Calculations on the intermediate in the aqueous cleavage of the W-O bond of WO2(OH)-OWO2OH (a cluster model of WO3) by Cl⁻ (3 further explicit waters, etchant at 1 mol/L, a path on which the metal first binds the new group; at this point: with the bond whole and a new group other than water on the metal) with B3LYP-D4/C-PCM yield a distance between the central W and the leaving O of 1.908 Å, an interatomic distance between W and Cl in the new bond of 2.739 Å and an angle θ between the newly formed bond and the bond to the leaving group (LG) of 81 °.
With r2SCAN on r2SCAN+rVV10 geometries, we obtain for a C atom (in C2H5; bonded to 3 H and C) of reacted AlEt3 (split into C4H10AlF (with F from the slab, on F) and C2H5 (on Si)) on fluorine-passivated Si(100)-2×1 surface with a single F on every dimer atom (surface concentration Γ = 0.85 nm⁻²) (remark: other products may be lower) a Q_Bader of C (ground state) of 0.07 e, a C Bader charge (core-hole state, incl. hole charge) of -1.10 e and a Bader electron gain ΔN of the adsorbate in response to core ionization (overestimates the transferred charge) of 0.20.
Calculations on antipolar orthorhombic (Pbca) ZrO2 with Y on 3.12% of the cation sites, Gd on 3.12% of the cation sites and compensating vacancies on 1.56% of the O sites (stress-free, one quasi-random Zr30YGdO63 cell) with DFT-PBEsol (remark: not checked against measurements) yield a smallest pseudocubic lattice constant of 5.039 Å, a second-longest pseudocubic lattice parameter of 5.101 Å and a largest pseudocubic lattice parameter of 5.261 Å.
With DFT (r2SCAN), we obtain for a gallium–oxygen defect pair (GaAs–OAs) in cubic GaAs (charge +1, C1 symmetry, local vibrational mode: the 2nd highest of 2) (remark: the ground state's spin is unsure; a nearby empty level may soften the modes too much; the cell may be too small) a harmonic wavenumber shift Δν on substituting ¹⁸O for ¹⁶O at the defect's oxygen site of -21.4 1/cm.
Calculations on the band of the Al-O stretch of O bonded to Al and Ga (mixed with the Ga-O stretch of O bonded to Al and Ga; one mode per cell) at the reacting site after the step AlMe2* → AlMe* + Me* (earlier: AlMe3 monomer dissociates at its bond to Me) on bare amorphous InGaZnO4 (1.2 nm² cell) with rev-vdW-DF2 (remark: one small patch, and a learned potential made the glass; the product may have lower forms) yield a bond length averaged over the stretching bonds of 1.702 Å.
With HISS, we obtain for V_O + Se near the interface of a-Al₂O₃ on a-InGaZnO₄ (0.2 Å from interface 1 on the amorphous InGaZnO₄ side) (remark: one site in one model; a lower structure may be missing; the passivant doesn't stay bonded at the defect; includes a wider rearrangement of the stack; an unsure charge correction; its depth differs with its charge; not checked against measurements) a binding energy of Se relative to a free Se atom (positive if bound), Fermi level at the VBM of amorphous InGaZnO₄ of 9.89 eV.
With PBEsol (partly with r2SCAN force constants) + T-matrix and Boltzmann transport, we obtain for boron in an interstitial position (Bᵢ) in 3C-GaP (defects of charge +1 at 1 × 10²⁰ cm⁻³, no scattering by free electrons or holes) (remark: the same calculation in r2SCAN missed its lab check on dopants that give free carriers; the defect's scattering is probably a little low; from a small supercell, whose images affect the defect strongly) a lattice thermal conductivity κ_L at 200 K of 35.2 W m⁻¹ K⁻¹, a lattice thermal conductivity κ_L at 400 K of 20.7 W m⁻¹ K⁻¹ and a lattice thermal conductivity κ_L at 600 K of 15.2 W m⁻¹ K⁻¹.
Calculations on the reaction in which H₂O₂ in water oxidizes the germanium–silicon bond of the SiGe model cluster Ge(SiH₃)(OH)₂-SiH₃ (without extra explicit H₂O, c(etchant) = 1 mol/L, stepwise oxidation route) with PBE0-D3(BJ)/SMD//B3LYP-D4 (remark: this method missed its lab check) yield a Gibbs free energy of the reactant complex relative to the separated reactants at 25 °C of 18.7 kJ/mol, a Gibbs free energy difference ΔG at 25 °C of transition state 1 (Ge-O formation accompanied by H transfer) with respect to the sum of the isolated reactants of 111.4 kJ/mol, a G_rel of the 1st intermediate (adduct, T = 25 °C, referenced to separated reactants) of 91.5 kJ/mol, a Gibbs energy of the second transition state relative to the separated reactants (Si-O forms and Ge-O breaks, 25 °C) of 111.2 kJ/mol, a ΔG_rel of the 2nd intermediate vs. free reactants (uncleaved bond), 25 °C of 94.0 kJ/mol and a relative Gibbs energy of TS3 (Ge-Si scission, 25 °C, separated reactants = 0) of 103.8 kJ/mol.
Calculations on the reaction Ir(CH2CHCH2)(CO)3(g) + 7 H2O2(g) → Ir(s) + 3 CO2(g) + 3 CO(g) + 3/2 H2(g) + 8 H2O(g) with ωB97M-V with measured sublimation enthalpies (remark: this method missed its lab check) yield an enthalpy change of the reaction at 298 K of -21.74 eV.
With hybrid DFT (HSE06), we obtain for a boron–gallium defect pair (BSi–GaSi) in α-quartz SiO₂ in P3₂21, #154 (minimum-energy configuration at every charge state) (remark: the pair may not be bound; not checked against measurements) a double acceptor level (−1/−2) above E_v of 3.64 eV.
With rev-vdW-DF2, we obtain for the band of the symmetric N-H stretch of NH2 bonded to Si (one mode per cell) at the reacting site after the step N-H* + Hf(NMe2)4 → N-Hf(NMe2)3* + HNMe2 on β-Si₃N₄(101̄0) with NH₂ and NH coverages of 4.5 and 4.5 nm⁻² (cell area 1.3 nm²) (remark: not checked against measurements; the product may have lower forms) a surface-normal component of the infrared intensity per cell of 3.8 km/mol.
Calculations on a Mn adatom on bare InAs(110) with r2SCAN+rVV10 (remark: a lower site may have been missed) yield a shortest interatomic distance to As at the top of the lowest hopping barrier of 2.59 Å, an adatom height at the transition state of the easiest hop, relative to the clean surface's outermost atom of -0.04 Å, an atoms-in-molecules (AIM) charge at the saddle point of the minimum-barrier hop of 0.78 e and a magnitude of the adatom's Hirshfeld magnetic moment (spin only) at the easiest hop's transition state of 4.59 μ_B.
Calculations on an O atom (neighbours Ga at 1.83 Å (which has 3 O), Ga at 1.85 Å (5 O), Ga at 1.89 Å (5 O); 2.56 Å from the defect) at an O vacancy holding two H (charge 0; as two H on metals; the missing O was bonded to 2 Ga and 1 Zn; nearest metals Zn at 1.7 Å, Ga at 1.9 Å, Ga at 2.1 Å, Ga at 3.1 Å and Zn at 3.3 Å) in non-crystalline In–Ga–Zn oxide with [In]:[Ga]:[Zn] = 1:2:1 with DFT (r2SCAN) (remark: such values missed their lab check; a learned potential made the glass) yield a ¹⁷O quadrupolar coupling constant C_Q of 4.89 MHz and a η_Q of 0.38.
With PBE0-D3(BJ)//ωB97X-D3(BJ), we obtain for the gas-phase oxidative addition TaHCp2 + HF → TaH2Cp2F (remark: the same calculation in ωB97M-V missed its lab check on activation energies; strong spin-orbit coupling is left out) a 298 K activation enthalpy for the singlet channel measured from the separated-reactant asymptote of -20.2 kJ/mol.
With TASK, we obtain for interstitial H near the Al₂O₃–GaAs(001) interface (As-terminated GaAs) (3.5 Å into the amorphous Al2O3 from interface 2, the lower As-terminated (001) face of GaAs against Al2O3, bonded to 1 O at charge +1, bonded to 1 Al at charge -1) (remark: one site in one model; one charge is only metastable; its depth differs with its charge; the same calculation in HSE06 missed its lab check) a +1/-1 CTL relative to the GaAs VBM of -0.19 eV.
Calculations on Ir on Zn's site in wurtzite ZnO in P63mc (charge +1, spin 1, about Cs symmetry, nucleus: Zn with 4 O at 1.95 to 1.96 Å, 3.4 Å from the atom with the most spin, mean of 2 alike) with hybrid DFT (HSE06) yield a ⁶⁷Zn quadrupolar coupling constant C_Q of 8.57 MHz, a quadrupolar asymmetry parameter η_Q of 0.08, a Voronoi spin population of the atom of 0.010 electrons, an atomic s spin population ρ_s (PAW sphere) of 0.002 electrons, a l = 1 component of the spin population in the atom's PAW sphere of 0.003 electrons and a N_d↑ − N_d↓ in the atom's PAW sphere of 0.005 electrons.
With transition-state theory on RPBE//r2SCAN+rVV10, we obtain for the etch step *NH + HF(g) → F (on 1 Al) + *NH-H (HF splitting its H-F bond) on AlN(10-10), with one OH on each top Al and one H on each top N (0.93 nm² cell) (remark: not checked against measurements; the surface is metastable, as it has a lower form) a log10 of the reaction rate per free site (s⁻¹) from the gas at 1 Torr and 250 °C of -13.8, a log10 of the reaction rate per free site (s⁻¹) from the gas at 1 Torr and 600 °C of -7.5, a log10 of the first-order rate constant in s⁻¹ for reaction of the adsorbed reactant at 25 °C of -21.8, a log10 of the first-order rate constant in s⁻¹ for reaction of the adsorbed reactant at 250 °C of -7.2 and a log10 of the first-order rate constant in s⁻¹ for reaction of the adsorbed reactant at 600 °C of 0.5.
Calculations on an O atom (bonded to 1 In and 2 Ga at 1.82 to 2.38 Å) in amorphous In-Ga oxide (In:Ga = 1:5) (defect-free, quenched sample 4) with DFT (r2SCAN) (remark: such values missed their lab check; a learned potential made the glass) yield a ¹⁷O quadrupolar coupling constant C_Q of -4.76 MHz and a η_Q of 0.88.
Calculations on a zirconium–nitrogen defect pair (Zr_Hf–Nᵢ) in monoclinic HfO₂ in P2₁/c, #14 (charge +2, spin 1/2, about C1 symmetry, nucleus: N with 2 O at 1.35 to 1.36 Å, 1 Zr at 2.40 Å and 3 Hf at 2.59 to 2.93 Å, part of the defect and with the most spin) with hybrid DFT (HSE06) yield a ¹⁴N Fermi contact hyperfine constant of 45.0 MHz, an axial part b of the ¹⁴N hyperfine interaction (A∥ = a_iso + 2b) of 42.7 MHz, a C_Q(¹⁴N) of 5.16 MHz, a quadrupolar asymmetry parameter η_Q of 0.39, a Voronoi spin population of the atom of 0.677 electrons and an atomic s spin population ρ_s (PAW sphere) of 0.024 electrons.
With HSE06 on r2SCAN+rVV10 geometries, we obtain for monoclinic (P21/c) HfO2 with Y on 9.38% of the cation sites and P on 9.38% of the cation sites (stress-free, one quasi-random Hf26Y3P3O64 cell) (remark: not checked against measurements) a computed VBM–CBM gap (counting any defect levels) of 5.4 eV.
Calculations on a Cl atom (in CH3AlCl; bonded to Al, and to Cu of the surface) of reacted AlMe2Cl (split into CH3AlCl (on Cu and O) and CH3O (with O from the slab, with no bond to the surface)) on clean (111) surface of Cu₂O (surface concentration Γ = 0.81 nm⁻²) with r2SCAN+rVV10 (remark: another termination may be more stable; the surface is metastable, as it has a lower form; other products may be lower) yield a bond distance R(Cl–Al) of 2.30 Å, a r(Cl_ads–Cu_surf) of 2.20 Å and a height z (z = 0 at the top heavy atom of the adsorbate-free surface) of 1.5 Å.
Calculations on an O atom (of a hydroxyl; neighbours Ga at 1.90 Å (which has 4 O), Ga at 1.93 Å (4 O); H at 1.000 Å; 1.0 Å from the defect) at interstitial H (charge +1; as a hydroxyl; nearest metals Ga at 2.4 Å, Zn at 2.5 Å, Ga at 2.5 Å, Ga at 2.6 Å and Zn at 3.3 Å) in amorphous oxide of Ga and Zn in the atomic ratio 2:1 with LAK with a full core hole on r2SCAN geometries (remark: such values missed their lab check; a learned potential made the glass) yield a defect-induced shift of the same atom's O K-edge onset of 2.35 eV and an O K-edge XAS centroid shift vs. the same atom in the defect-free structure of 1.38 eV.
Calculations on an antiparallel bilayer of MgCl2 on GaS in AbbA CbA stacking (sites lettered from the bottom, anions in capitals, strained to a common lattice) with optB86b-vdW (remark: not checked against measurements) yield a valence band edge E_v relative to the vacuum above the top surface of -6.253 eV and a conduction band edge with respect to the vacuum level above the slab of -3.794 eV.
Calculations on a gallium–tantalum defect pair (GaZr–TaZr) in monoclinic ZrO₂ (charge -1, spin 1/2, about C1 symmetry, nucleus: Zr with 7 O at 2.04 to 2.28 Å, 3.42 Å from the atom with the most spin) with hybrid DFT (HSE06) (remark: hardly checked against measurements for such a metal; the isotropic part is numerically unsure by about 3 MHz; the isotropic part lacks core polarization) yield a ⁹¹Zr Fermi contact term A_iso of -12.6 MHz.